Crystal; System; Functional; Remark; ¹¹⁵In C_Q [MHz]; Asymmetry parameter η of the electric field gradient tensor
amorphous In-Zn mixed oxide with a molar In-to-Zn ratio of 5:1; "In atom (bonded to 6 O; 3.80 Å from the defect) at an O vacancy (charge +2; the missing O was bonded to 1 In and 2 Zn; nearest metals In at 2.4 Å, Zn at 2.4 Å, Zn at 2.7 Å, In at 3.6 Å and In at 3.7 Å)"; r²SCAN; "such values missed their lab check, which had only other elements; a learned potential made the glass"; -306; 0.36